[PBE+D3(BJ)] SnGeSe4 (P2/m), sheet, 2 layers: nearest-neighbor distance averaged over all atoms = 2.616 angstrom, thickness excluding van der Waals radii = 9.081 angstrom, average interlayer spacing = 5.929 angstrom